Simulation summary

Crystal & Symmetry & Theory & Result & expt. \\
\hline
monoclinic MgB$_{13}$H$_{11}$ & C2/m & r²SCAN & density ρ 0.95 g/cc; E$_{hull}$ (compound itself excluded from the hull) 19 meV/atom; cohesive energy 4.55 eV/atom & - \\
orthorhombic LaNbSn$_2$ & Cmcm & r²SCAN & density ρ 7.14 g/cc; E$_{hull}$ (compound itself excluded from the hull) 66 meV/atom; cohesive energy 4.77 eV/atom; density of states at the Fermi level 0.57 per eV per atom & - \\
orthorhombic Sn$_3$O$_5$Te & Pmn2$_1$ & r2SCAN+rVV10 & density ρ 6.86 g/cc; E$_{hull}$ (compound itself excluded from the hull) 125 meV/atom; cohesive energy 4.55 eV/atom; density of states at the Fermi level 0.15 per eV per atom & - \\
orthorhombic SiO$_2$ (silicon(IV) oxide) & Cmc2$_1$ & r2SCAN+rVV10 & density ρ 2.01 g/cc; E$_{hull}$ (compound itself excluded from the hull) 31 meV/atom; cohesive energy 6.53 eV/atom & SiO2 (hexagonal): density 2650 kg/m³ (298 K); SiO2 (α): cohesive energy 1851 kJ/mol (0 K, from formation enthalpies) \\
orthorhombic NiZr$_2$O$_5$ & Cmmm & r2SCAN+U & density ρ 5.10 g/cc; E$_{hull}$ (compound itself excluded from the hull) 68 meV/atom & - \\
orthorhombic ScZrAsTe$_3$ & Pmmm & r²SCAN & density ρ 6.37 g/cc; E$_{hull}$ (compound itself excluded from the hull) 69 meV/atom; cohesive energy 4.29 eV/atom; density of states at the Fermi level 0.25 per eV per atom & - \\
tetragonal Lu$_3$FeCo$_2$C$_3$ & P$\bar{4}$m2 & r²SCAN & density ρ 9.38 g/cc; cohesive energy 5.91 eV/atom; density of states at the Fermi level 0.377 per eV per atom & - \\
Sc3Ge2 & Pnma & r²SCAN & density ρ 4.37 g/cc; E$_{hull}$ (compound itself excluded from the hull) 109 meV/atom; cohesive energy 4.78 eV/atom; density of states at the Fermi level 0.32 per eV per atom & - \\
trigonal BiMn$_2$O$_6$ & P$\bar{3}$1m & r2SCAN+U & density ρ 6.87 g/cc; E$_{hull}$ (compound itself excluded from the hull) -12 meV/atom & - \\
hexagonal Tc$_3$Rh & P6$_3$/mmc & r²SCAN & density ρ 11.73 g/cc; E$_{hull}$ (compound itself excluded from the hull) -76 meV/atom; cohesive energy 6.23 eV/atom; density of states at the Fermi level 0.88 per eV per atom & - \\
monoclinic Mn$_3$ZnN & P2$_1$/m & r²SCAN & density ρ 6.57 g/cc; cohesive energy 3.52 eV/atom; density of states at the Fermi level 0.567 per eV per atom & - \\
orthorhombic Sr$_2$PtGe & Amm2 & r2SCAN+rVV10 & density ρ 6.55 g/cc; E$_{hull}$ (compound itself excluded from the hull) 36 meV/atom; cohesive energy 4.31 eV/atom; density of states at the Fermi level 0.52 per eV per atom & - \\